First-principles data

r²SCAN+rVV10 predicts that hexagonal AgAuCs$_{2}$Te$_{2}$ in P$\bar{6}$m2 has a nearest neighbours (Ag–Te) of 2.75 Å, a nearest neighbours (Au–Te) of 2.75 Å and a nearest neighbours (Cs–Te) of 3.89 Å. r2SCAN predicts that TlCuSc2S4 in Cmcm has a nearest neighbours (Cu–S) of 2.27 Å, a nearest neighbours (Sc–S) of 2.56 Å and a nearest neighbours (Tl–S) of 3.03 Å. r²SCAN+rVV10 gives tetragonal ScTeY in P4/nmm a nearest neighbours (Sc–Sc) of 2.99 Å, a nearest neighbours (Sc–Te) of 3.03 Å and a nearest neighbours (Y–Te) of 3.11 Å. r²SCAN+rVV10 predicts that orthorhombic Br$_{2}$O$_{3}$TeZn$_{2}$ in Pccn has a nearest neighbours (Te–O) of 1.88 Å, a nearest neighbours (Zn–O) of 1.94 Å and a nearest neighbours (Zn–Br) of 2.35 Å. r2SCAN gives Mg6Cu16Si7-type Ge$_{7}$Ni$_{16}$Ta$_{6}$ a nearest neighbours (Ni–Ge) of 2.30 Å and a nearest neighbours (Ta–Ni) of 2.69 Å. r²SCAN+U predicts that orthorhombic AsMnO$_{4}$ in Pnma has a nearest neighbours (As–O) of 1.68 Å and a nearest neighbours (Mn–O) of 1.87 Å. r²SCAN+rVV10 predicts that orthorhombic Ag$_{2}$AlBa$_{6}$ in Fmmm has a nearest neighbours (Ba–Ag) of 3.44 Å and a nearest neighbours (Ba–Al) of 3.51 Å. r2SCAN predicts that trigonal Cr$_{2}$H$_{9}$Na$_{3}$ in P$\bar{3}$m1 has a nearest neighbours (Cr–H) of 1.66 Å and a nearest neighbours (Na–H) of 2.48 Å. r2SCAN predicts that orthorhombic O$_{7}$Pu$_{2}$Rb$_{2}$ in Imma has a nearest neighbours (Pu–O) of 1.82 Å and a nearest neighbours (Rb–O) of 2.76 Å. r²SCAN+U predicts that triclinic Np$_{3}$O$_{12}$RhTl$_{2}$ in P1 has a nearest neighbours (Rh–O) of 1.91 Å, a nearest neighbours (Np–O) of 1.93 Å and a nearest neighbours (Tl–O) of 2.71 Å. r²SCAN+rVV10 gives TlReCl4 in P-1 a nearest neighbours (Re–Re) of 2.24 Å, a nearest neighbours (Re–Cl) of 2.32 Å and a nearest neighbours (Tl–Cl) of 3.08 Å. r2SCAN gives monoclinic Bi$_{2}$O$_{9}$Sr$_{4}$ in P2$_{1}$/c a nearest neighbours (Bi–O) of 2.03 Å and a nearest neighbours (Sr–O) of 2.39 Å.